Simulation summary

Li2MoOF5 [#8], neutral Mo antisite on the Li site (Mo_{Li}), supercell of 27 atoms / CAM-B3LYP (remark: doubtful) / calculated largest spacing between adjacent energy levels near the Fermi level: 3.549 eV
TaNb2Si2 [#127], (100) facet, 6.7 Å thick film / DFT-r2SCAN / density of states within about 0.2 eV of the Fermi energy: 0.907 states/eV per atom
GaBNP, neutral Ga-on-B antisite in a sheet, 32-atom cell / PBEsol+D3 (remark: doubtful) / VBM depth below vacuum: 5.4 eV
Rb3NbSe3Te [#36] / DFT-HSE06 / V/N: 39 A^3/atom
Pt3PdCo2Si6 [Pmm2] / DFT-r2SCAN / density of states within about 0.4 eV of the Fermi energy: 0.271 states/eV per atom / arithmetic mean of the Voigt and Reuss shear moduli: 82.66 GPa / VRH Young's modulus: 217.1 GPa / Poisson's ratio from the Hill-averaged bulk and shear moduli: 0.313 / longitudinal sound speed in the polycrystalline material: 5.465 km/s / transverse acoustic velocity vT in polycrystalline form: 2.850 km/s
Ca6MoO8 [#139] / DFT-PBEsol / unit-cell edge length a: 6.647 Å / unit-cell parameter c: 9.399 Å
BaGa3Si [I4mm] / BEEF-vdW / density of states within about 0.4 eV of the Fermi energy: 0.274 states/eV per atom
LaSc5Zn4 [#123], (101) facet, 6.5 Å thick film / DFT-r2SCAN / surface energy γ: 1.4 J/m^2